First-principles data

## Eu contact to Ga2AsP(110)
r²SCAN with HSE06 band edges results
remark: this method failed a lab check: a barrier's change between two contacts on one III–V crystal; this method failed a lab check: a barrier's change between two nitrides or other such compounds on Si or Ge
electron barrier: 0.93 eV
hole barrier: 0.87 eV

## ZrBi contact to GaN(000-1)
r²SCAN with HSE06 band edges results
remark: this method failed its lab check
electron barrier: 0.42 eV
hole barrier: 2.73 eV

## Cu contact to AlSb(001)
r²SCAN with HSE06 band edges results
remark: this method failed a lab check: a barrier's change between two contacts on one III–V crystal; this method failed a lab check: a barrier's change between two nitrides or other such compounds on Si or Ge
electron barrier: 0.92 eV
hole barrier: 0.65 eV
lab value: Cu on AlSb: Schottky barrier for holes = 0.44 eV (p-type)

## P42/mnm TaO2(110) on C2/m MgMoO4(110)
r²SCAN+rVV10 with HSE06 band edges results
remark: this method failed a lab check: a barrier's change between two metals on one substrate
electron barrier: 0.56 eV
hole barrier: 4.55 eV

## hexagonal Zr(0001)/cubic Ag2MoO4(111)
r²SCAN+rVV10 with HSE06 band edges results
remark: this method failed a lab check: a barrier's change between two metals on one substrate
electron barrier: 1.34 eV
hole barrier: 2.15 eV

## hexagonal PtSb(10-10)/rhombohedral AlF3(11-20)
r²SCAN+rVV10 with HSE06 band edges results
remark: this method failed a lab check: a barrier's change between two metals on one substrate
electron barrier: 2.90 eV
hole barrier: 7.84 eV

## Au(111) deposited on BaSO4(100) (baryte type)
r²SCAN+rVV10 with HSE06 band edges results
electron barrier: 3.95 eV

## Ta(110) deposited on HfO2(110) (polar orthorhombic hafnia structure)
r²SCAN+rVV10 with HSE06 band edges results
electron barrier: 2.08 eV

## monolayer SnS on Ru(10-11)
r²SCAN+rVV10 with HSE06 band edges results
remark: the sheet didn't stay whole; this method failed a lab check: a barrier's change between two contacts, against spectra
electron barrier: 0.822 eV
hole barrier: 1.316 eV

## amorphous La0.6Hf0.4O1.46N0.16 on 4H-SiC
r²SCAN with hybrid band edges results
remark: a learned potential made the glass; this method failed a lab check: barrier for electrons
electron barrier: 0.317 eV

## cubic TaN(100)/cubic ZrO2(111)
r²SCAN+rVV10 with HSE06 band edges results
remark: this method failed a lab check: a barrier's change between two metals on one substrate
electron barrier: 0.24 eV
hole barrier: 4.76 eV

## Sc3In contact to GaN(000-1)
r²SCAN with HSE06 band edges results
remark: this method failed its lab check
electron barrier: 1.83 eV
hole barrier: 1.32 eV

## monolayer ZrS3 on NiSi2(110)
r²SCAN+rVV10 with HSE06 band edges results
remark: this method failed a lab check: a barrier's change between two contacts, against spectra
electron barrier: 0.024 eV
hole barrier: 2.00 eV

## CaF2-type NiSi2(111)/monoclinic LuTaO4(010)
r²SCAN+rVV10 with HSE06 band edges results
remark: this method failed a lab check: a barrier's change between two metals on one substrate
electron barrier: 0.52 eV
hole barrier: 5.19 eV

## Lu contact to BAs(001)
r²SCAN with HSE06 band edges results
remark: this method failed a lab check: a barrier's change between two contacts on one III–V crystal; this method failed a lab check: a barrier's change between two nitrides or other such compounds on Si or Ge
electron barrier: 0.94 eV
hole barrier: 0.82 eV

## YB12 contact to GaN(000-1)
r²SCAN with HSE06 band edges results
remark: this method failed its lab check
electron barrier: -0.02 eV
hole barrier: 3.17 eV

## IrGe on 3C-SiC(110)
r²SCAN with HSE06 band edges results
remark: this method failed its lab check
electron barrier: 0.98 eV
hole barrier: 1.24 eV

## tetragonal Co2B(101)/cubic BAs(110)
r²SCAN+rVV10 with HSE06 band edges results
remark: this method failed a lab check: a barrier's change between two metals on one substrate
electron barrier: 1.25 eV
hole barrier: 0.51 eV

## cubic ScPd3(100)/orthorhombic MgB7(010)
r²SCAN+rVV10 with HSE06 band edges results
remark: this method failed a lab check: a barrier's change between two metals on one substrate
electron barrier: 1.22 eV
hole barrier: 0.93 eV

## TaRu contact to 3C-SiC(110)
r²SCAN with HSE06 band edges results
remark: this method failed its lab check
electron barrier: 0.98 eV
hole barrier: 1.24 eV

## PtTe contact to single-layer MoSSe (Se side down)
r²SCAN+rVV10 with HSE06 band edges results
remark: this method failed a lab check: a barrier's change between two contacts, against spectra
electron barrier: 1.16 eV
hole barrier: 0.787 eV

## P4/mmm NbIr(100) on F-43m GaP(110)
r²SCAN+rVV10 with HSE06 band edges results
remark: this method failed a lab check: a barrier's change between two metals on one substrate
electron barrier: 1.19 eV
hole barrier: 1.03 eV

## Fm-3m TiC(100) on F-43m BN(110)
r²SCAN+rVV10 with HSE06 band edges results
remark: this method failed a lab check: a barrier's change between two metals on one substrate
electron barrier: 2.28 eV
hole barrier: 3.51 eV

## trigonal ZrTe2(0001)/SiO2(001) (I-42d)
r²SCAN+rVV10 with HSE06 band edges results
remark: this method failed a lab check: a barrier's change between two metals on one substrate
electron barrier: 2.62 eV
hole barrier: 5.20 eV